According to mBJ, BaMn2F6 (No. 162) has a net magnetic moment of 1.11 μB per atom.

At the TASK level, SrBiFeNbO6 (R3) shows a net magnetic moment of 0.40 μB per atom.

At the TM level, Mn2FeNi2CoAl2 (No. 115) (lattice fixed to that of Mn2FeIr2CoAl2) shows a net magnetic moment of 1.12 μB per atom.

At the PBEsol level, CrRh6Pt (P4/mmm) shows a net magnetic moment of 0.08 μB per atom.